At the G0W0@ωB97X-D3(BJ)//ωB97X-D3(BJ) level, gaseous POBr (name: bromooxophosphorus) (remark: not checked against measurements) shows a BE of occupied level 6 (levels counted from the highest, degeneracies grouped) of 25.0 eV and a BE of occupied level 7 (levels counted from the highest, degeneracies grouped) of 31.6 eV.
According to G0W0@ωB97X-D3(BJ)//ωB97X-D3(BJ), gaseous GeHMe3 (name: trimethylgermane) (remark: not checked against measurements) has a BE of occupied level 6 (levels counted from the highest, degeneracies grouped) of 22.1 eV and a BE of occupied level 7 (levels counted from the highest, degeneracies grouped) of 23.0 eV.